First-principles data

With MACE-MPA-0 (machine-learned potential), we obtain for ZnAu4Zr2Y (space group No. 166) a shear modulus (VRH average) of 31.13 GPa, an isotropic Young's modulus in the Voigt–Reuss–Hill (VRH) scheme of 80.75 GPa, an elastic stiffness coefficient c11 of 164.0 GPa, an elastic stiffness coefficient c12 of 83.77 GPa, an elastic stiffness coefficient c13 of 35.92 GPa and an elastic stiffness coefficient c33 of 60.13 GPa.